r²SCAN run on Cs3ScSe3 in C2/m finished: formation energy = -1.66 eV per atom
r2SCAN+rVV10 run on Cu2HgIn2S5 in C2221 finished: formation energy = -0.55 eV per atom
r²SCAN run on Mg16Ag24Ga8F in P2/m, no spin finished: formation energy = -0.19 eV per atom
r²SCAN run on SrPdCd2 in Cmcm finished: formation energy = -0.52 eV per atom